DFT results

Compound, Case, Theory, Remark, Zero-point vibrational energy (ZPVE) [eV]
gaseous SiEt2Cl2⁻, "doublet, anion of: dichlorodiethylsilane", ωB97X-D3(BJ), the ion is at best metastable, 3.654
gaseous SiHF⁻, "doublet, anion of: fluorosilylene", ωB97X-D3(BJ), -, 0.205